{"compound": "Nb4WSi3", "space_group": "I4/mcm", "system": "(101) surface, 9.0 Å film", "method": "DFT-r2SCAN", "density of electronic states g(E) within roughly 0.2 eV on either side of the Fermi level [states/eV per atom]": 0.487}
{"compound": "Ti4C3N", "space_group": "Pm-3m, #221", "system": "neutral C antisite on the N site, periodic cell with 32 atoms", "method": "AM05", "density of electronic states g(E) within roughly 0.4 eV on either side of the Fermi level [states/eV per atom]": 0.234}
{"compound": "GaScY2N4", "space_group": "C2/m, #12", "system": "neutral H interstitial, 32-atom cell, chemical potentials of the pure elements", "method": "DFT-PBEsol", "formation enthalpy [eV]": 0.1}
{"compound": "pyrite-type PdN2", "space_group": "Pa-3", "system": "Ir substituting for Pd, 1 in 16", "method": "PET-OMat-S (machine-learned potential)", "substitution energy [eV]": 0.1}
{"compound": "(100)-oriented GaIn2Mg5 surface", "space_group": "I4/mmm, #139", "system": "film thickness 6.7 Å", "method": "DFT-PBEsol", "γ_surf [J m⁻²]": 0.7}
{"compound": "Sn6Te4S5", "space_group": "P1, #1", "method": "OFR2", "density of electronic states g(E) within roughly 0.4 eV on either side of the Fermi level [states/eV per atom]": 0.407}
{"compound": "(0001)-oriented Pt3Mg4 surface", "space_group": "R-3m, #166", "system": "film thickness 14.1 Å", "method": "DFT-r2SCAN", "workfunction [eV]": 3.3}
{"compound": "Sn3Pb3SSe5", "space_group": "P3m1, #156", "system": "Bi-for-Sn substitution (site 2 of 3), 1/12 substitution", "method": "mTASK", "calculated widest band gap in the vicinity of the Fermi level [eV]": 0.684, "calculated HOMO-LUMO energy gap ΔE_HL [eV]": 0.000}
{"compound": "ZrYB4", "space_group": "P6/mmm, #191", "system": "neutral Zr antisite on the Y site, 24-atom cell, chemical potentials of the pure elements", "method": "OFR2", "remark": "doubtful: it includes the strain energy of another functional's geometry", "formation enthalpy [eV]": -0.9}
{"compound": "Ag3SI", "space_group": "R3", "system": "Te substituting for I, 1 in 9", "method": "DFT-r2SCAN", "net spin magnetic moment per cell [μ_B]": 1, "largest single-site spin moment (m_max) [μ_B]": 0.200}
{"compound": "Li2Na3SbO5", "space_group": "Cm, #8", "method": "DFT-r2SCAN", "remark": "doubtful", "reciprocal of the direction-averaged inverse hole effective mass [m_0]": 4.134}
{"compound": "CdMgSeTe", "space_group": "R3m, #160", "method": "PET-MAD-S 1.6 (machine-learned potential)", "remark": "without LO-TO splitting", "highest Γ-point phonon frequency [cm⁻¹]": 260}
{"compound": "(010)-oriented Al4GaP2Sb3 surface", "space_group": "Cm, #8", "system": "film thickness 4.2 Å", "method": "DFT-PBEsol", "E_vac − E_VBM [eV]": 5.3}
{"compound": "TlAsTe2", "space_group": "R3m, #160", "system": "neutral As antisite on the Te site (site 2 of 2), periodic cell with 28 atoms", "method": "DFT-HSE06", "calculated widest band gap in the vicinity of the Fermi level [eV]": 0.633, "calculated HOMO-LUMO energy gap ΔE_HL [eV]": 0.000, "measured": "undoped TlAsTe2 (amorphous): optical gap = 0.62 eV (300 K)"}
{"compound": "(110)-oriented RhVSb surface", "space_group": "F-43m, #216", "system": "film thickness 4.2 Å", "method": "DFT-PBEsol", "average nearest-neighbour interatomic distance [Å]": 2.403, "vertical distance between the film's topmost and bottommost nuclei [Å]": 2.671, "separation of the closest pair of atoms [Å]": 2.299}
{"compound": "Li2SrCaMg2Si2N6", "space_group": "C2", "method": "DFT-HSE06", "reciprocal of the direction-averaged inverse hole effective mass [m_0]": 1.287, "mixing energy relative to LiCaMgSiN3 and LiSrMgSiN3 in the C2/m structure [meV atom⁻¹]": 2.490}